Simulation summary

With PBE0-D3(BJ), we obtain for the gas-phase reaction La(Me-amd)3 + H2O → La(OH)(Me-amd)2 + HMe-amd (Me-amd: N,N'-dimethylacetamidinato) a magnitude of the transition state's imaginary frequency of 606 cm-1, a O-H distance in the transition state (breaking bond) of 1.163 Å, a La-N distance in the transition state (breaking bond) of 2.856 Å, a N-H distance in the transition state (forming bond) of 1.326 Å and a La-O distance in the transition state (forming bond) of 2.474 Å.
Calculations on brookite TiO₂ with 4 Ti replaced by Zr in a cell of 8 formula units (one quasi-random structure, cell and atomic positions fully optimized) with PBEsol (remark: the same calculation in r2SCAN+rVV10 missed its lab check; the brookite cell is partly reconstructed; these methods wrongly put other TiO2 phases below rutile; the brookite cell's phonons weren't tested) yield an energy relative to the rutile phase of -79.5 meV per formula unit.
Calculations on O on N's site next to P on Si's site in β-Si3N4 (P63/m) (charge -1, spin 1/2, on the N site with 3 Si at a mean 1.73 Å, about C1 symmetry, nucleus: P with 2 N at 1.74 to 1.76 Å, part of the defect and with the most spin) with DD-PBE0 on HSE06 geometries (remark: this charge is never the stable one; the isotropic part lacks core polarization) yield an isotropic ³¹P hyperfine coupling a of 322 MHz and an axial ³¹P hyperfine coupling b (A∥ = a + 2b) of 263 MHz.
With r²SCAN, we obtain for an In atom (with a share of the trapped electrons; neighbours O at 2.32, 2.33, 2.38, 2.43 and 2.61 Å; nearest metal In at 3.11 Å; 3.54 Å from the defect) at interstitial H (charge -1; as a hydroxyl; nearest metals Ga at 2.5 Å, In at 2.6 Å, Ga at 2.7 Å, In at 2.7 Å and In at 3.5 Å) in a-InGaO (In:Ga = 1:2) (remark: such values missed their lab check, which had only other elements; a learned potential made the glass; metals trap two of the electrons, and in HSE06 such forms are almost never as stable as charge +1; includes a lasting rearrangement of the glass; the sign means little, as η is near 1) a quadrupole coupling C_Q of ¹¹⁵In of -218 MHz and a field-gradient asymmetry η of 0.92.
Calculations on the band of the bend of SiH bonded to Cl and two O (2 modes per cell) at the reacting site after the step O-SiHCl2* + H2O → O-SiHCl(OH)* + HCl (earlier: SiHCl3 binds at O-H and loses Cl as HCl) on SiO₂ (amorphous, surface OH: 4.1 nm⁻²) (1.5 nm² supercell) with r2SCAN+rVV10 (remark: such values missed their lab check in r2SCAN+rVV10; one small patch, and a learned potential made the glass; the product may have lower forms) yield a harmonic wavenumber (intensity-weighted mean) of 841 cm-1 and a harmonic wavenumber with D in place of H of 609 cm-1.
Calculations on Caᵢ migration in zinc blende SiGe (an ordered alloy, path: the lowest for long-range travel, charge +2) with PBEsol (remark: not checked against measurements) yield a lowest principal value of the saddle's elastic dipole less the ground state's orientation average (positive if it expands the crystal) of -7.7 eV, a middle principal value of the saddle's elastic dipole less the ground state's orientation average (positive if it expands the crystal) of 7.3 eV and a highest principal value of the saddle's elastic dipole less the ground state's orientation average (positive if it expands the crystal) of 7.3 eV.
With r²SCAN, we obtain for an O atom (neighbours Ga at 1.86 Å (which has 3 O), Ga at 1.88 Å (4 O), Ga at 1.90 Å (5 O); 2.98 Å from the defect) at an O vacancy (charge +1; the missing O was bonded to 4 Ga; nearest metals Ga at 1.8 Å, Ga at 2.2 Å, Ga at 2.2 Å, Ga at 2.3 Å and Ga at 3.4 Å) in Ga₂O₃ in the amorphous phase (remark: a learned potential made the glass; this form is never the stable one in HSE06) a net s spin on the atom (in its PAW sphere) of 0.004 electrons and a net p spin on the atom (in its PAW sphere) of 0.055 electrons.
Calculations on interstitial Ni in 4H-silicon carbide (4H polytype, charge +2, spin 1, about C3v symmetry, nucleus: Si with 4 C at 1.87 to 1.91 Å, 3.97 Å from the atom with the most spin, mean of 3 alike) with DD-PBE0 on HSE06 geometries (remark: the isotropic part lacks core polarization) yield an isotropic ²⁹Si hyperfine coupling a of -13.1 MHz and an axial ²⁹Si hyperfine coupling b (A∥ = a + 2b) of -3.01 MHz.
With HSE06 (relaxed in HSE06), we obtain for O_i defect in amorphous In-Ga-Zn oxide, cation ratio In:Ga:Zn = 2:1:2 (at a site where it rests at charge 0 as a peroxide ion, with O bonded to Zn at 1.99 Å, Zn at 2.05 Å, and O bonded to Ga at 2.10 Å, In at 2.24 Å, Zn at 2.25 Å) (remark: a learned potential made the glass; not checked against measurements, and a related check on crystals missed; one site in one model) a transition level below conduction band (0/-1) of 0.44 eV, a transition level below conduction band (-1/-2) of 1.02 eV, a transition level above valence band (0/-2) of 1.54 eV, a transition level above valence band (0/-1) of 1.83 eV and a transition level above valence band (-1/-2) of 1.24 eV.
With rev-vdW-DF2, we obtain for the reaction 3/2 Al(C2H5)3(g) + 1/2 [RhCl(CO)2]2(g) → RhAl(s) + 1/2 Al(C2H5)Cl2(g) + 2 C2H4(g) + 2 C2H6(g) + 2 CO(g) (remark: this method missed its lab check, putting depositions too far uphill) an electronic reaction energy of -1.40 eV, a reaction free energy with each gas at 1 bar (200 °C) of -4.37 eV, a reaction free energy with each gas at 1 bar (300 °C) of -4.94 eV and a reaction free energy with each gas at 1 bar (400 °C) of -5.50 eV.
Calculations on the reaction [C3H8N]* + HfCp(NMe2)3 → NMe2* + [C3H8N]Hf(C5H5)(NMe2)2* (HfCp(NMe2)3 = (cyclopentadienyl)tris(dimethylamido)hafnium) at a full inhibitor layer of trimethylamine (bound by NMe3 → C3H8N* + ½ H2; 3.2 per nm²) on bare Ru(0001) (1.57 nm² cell) with rev-vdW-DF2//r2SCAN+rVV10 (remark: not checked against measurements; an unconfirmed saddle) yield a transition-state energy (relative to the separated reactants) of 1.85 eV and an activation barrier (from the adsorbed state) of 2.56 eV.
Calculations on the reaction Si-Si + NH3 → Si-NH2 + H-Si of one molecule with one Si-Si bond in a-Si:H (10% H, H₁₂Si₁₀₈ cell) (at one representative 2.36 Å bond, attacked Si coordinated to 4 Si, leaving Si coordinated to 4 Si at 88°, 102° and 111° to that bond) with r2SCAN+rVV10 (remark: not checked against measurements; a learned potential made the glass; other bonds change too; some cells of the glass have a lower form) yield an energy of the molecule beside the bond before it reacts (relative to the free gas and the empty glass) of 1.30 eV.